First-principles data

According to HSE06+rVV10 on r2SCAN+rVV10 geometries, one Co atom on free-standing graphene with a Stone-Wales defect (remark: not checked against measurements) has a through-sheet diffusion barrier from where the atom lands of 3.29 eV. At the PBEsol ΔSCF on r2SCAN geometries level, a vacancy of P in zinc-blende InP in F-43m (charge +3, atom: P with 4 In at 2.49 to 2.61 Å, 4.2 Å from the defect) (remark: such values missed their lab check, which had only other elements; one k-point can split like atoms by about 0.3 eV) shows a ΔEB(P 2p) relative to the perfect crystal of 0.76 eV. According to LAK on r2SCAN geometries, InP (F-43m) with Be on 6.25% of the In sites (1.2×10²¹ cm⁻³) (periodic array of neutral dopants, at the undoped r2SCAN+rVV10 lattice, no spin-orbit coupling) (remark: the same calculation in HSE06 missed its lab check) has a band-filling shift of the absorption edge for as many holes in the rigid bands of the dopant-free host of 0.461 eV, a rigid-band optical mass of the undoped host at the same hole density of 0.575 m₀ and an unscreened free-carrier plasma energy from rigid emptying of the undoped host's valence bands to the same hole concentration of 1.71 eV. At the transition-state theory on r2SCAN+rVV10 level, the reaction O-H* + AlMe2(OiPr) → O-AlMe2* + iPrOH (AlMe2(OiPr) = isopropoxodimethylaluminium) on model SiOCH: methylated a-SiO2, 2.8 Si-CH3 nm⁻², 1.4 OH nm⁻² (10 Pa gas pressure, 1.45 nm² cell) (remark: this method missed its lab check on sticking probabilities; an upper limit; no saddle was found; one patch of a glass that a learned potential made; the slab may have a lower form) shows a log10 of the reaction probability per surface collision at 250 °C of 0.0. According to r2SCAN+rVV10, the reaction RuO4 → RuO3* + O* at a full inhibitor layer of butylamine (bound by BuNH2 → C4H10N* + ½ H2; 6.1 per nm²) on bare (111) face of copper (simulation cell cross-section 1.48 nm²) (remark: not checked against measurements; from a constrained structure, not a true saddle; the top may be a constrained point on the way into the layer) has an energy of the transition state with respect to the separated reactants of 0.40 eV and a shift of the transition-state energy by the inhibitor, inhibited less uninhibited surface, each at its best site of 3.21 eV. At the DLPNO-CCSD(T)/CBS//B3LYP-D4 plus ωB97M-V/SMD solvation level, the aqueous cleavage of the Si-Cl bond of SiH3-Cl by water (helped by HF) (3 further explicit waters, etchant at 1 mol/L, associative path) (remark: this method missed its lab check; no saddle was found, so a constrained structure stands in for it) shows a G_rel of the 1st TS (forming Si–O bond, 25 °C, zero at separated reactants) of 30.1 kJ mol⁻¹. According to r2SCAN-D4 on a saddle from the learned potential OrbMol-v2, the reaction of MoBr4 with Si2H6 to form Mo(SiH3)Br3 and SiH3Br in the gas phase (remark: not checked against measurements; DFT didn't confirm this saddle) has a transition-state electronic energy relative to the separated reactants (triplet path) of 90.0 kJ/mol. According to r²SCAN, an O atom (bonded to 4 In; 3.35 Å from the defect) at an O vacancy (charge +2; the missing O was bonded to 2 In, 1 Ga and 1 Zn; nearest metals Zn at 2.0 Å, In at 2.3 Å, In at 2.4 Å, Ga at 2.5 Å and Ga at 2.7 Å) in a-In–Ga–Zn–O with cation ratio In:Ga:Zn = 4:2:3 (remark: not checked against measurements; a learned potential made the glass; without the cell's charged background, about 0.2 eV higher per unit of positive charge; with the core hole its sign may differ) has an initial-state O 1s core-level binding energy shift relative to the O average in the defect-free film of 0.29 eV and an O 1s BE shift (initial state only, same atom, defective minus pristine) of 0.15 eV. According to r2SCAN + transition-state theory with a kT/h prefactor, near-interface oxygen vacancy in a-Al2O3/a-InGa3Zn2O8 (0.8 Å into the amorphous InGa3Zn2O8 from interface 2, total charge +2, reaction: H in the O vacancy + H on a nearby anion → the vacancy + H2) (remark: one path at one site in one model; the reactants have a lower arrangement; not checked against measurements) has a log10(k_forward [s⁻¹]), ZPE included, at 125 °C of 6.7 and a log10(k_forward [s⁻¹]), ZPE included, at 400 °C of 9.5. At the HSE06 (partly with r2SCAN force constants) + T-matrix and Boltzmann transport level, Cu at the Ga position in β-Ga2O3 in C2/m (octahedral Ga site, neutral, 2 unpaired electrons, 1e20 defects/cm³, 300 K, relaxation-time approximation) (remark: the same calculation in r2SCAN missed its lab check; leaves out scattering by the defect's spin or reorientation) shows a frequency at which the cumulative κL reaches 50% of its total of 2.2 THz and a cutoff phonon mean free path for 50% accumulation of κ_lat of 76 nm. At the ωB97M-V/C-PCM//B3LYP-D4 level, the aqueous cleavage of the Si-O bond of Si(CH3)2(OH)-OSiH3 (a cluster model of a low-k organosilicate) by H3PO4 (3 further explicit waters, etchant at 1 mol/L, direct path with no adduct) (remark: this method missed its lab check; the change with temperature is unreliable) shows a decadic logarithm of the Eyring–Polanyi rate per bond in s⁻¹ at 80 °C with etchant at 1 mol dm⁻³ of -3.8 and a decadic logarithm of the Eyring–Polanyi rate per bond in s⁻¹ at 160 °C with etchant at 1 mol dm⁻³ of -2.7. At the r2SCAN+rVV10 level, one HCl molecule in hydrogenated amorphous silicon, with 10% H (modelled as H12Si108) (at one cell's bottleneck, in a ring of 11 Si atoms, centred 1.25 Å from the nearest atom of the undisturbed glass, closest contact H to H 1.99 Å, at the transition state) (remark: a learned potential made the glass; for the intact gas, which may also react with the glass) shows a QTAIM charge of the molecule of -0.12 e, a bond length r of the molecule of 1.311 angstrom, a maximum host-atom displacement of 1.11 angstrom and a distortion energy of the glass matrix of 1.19 eV.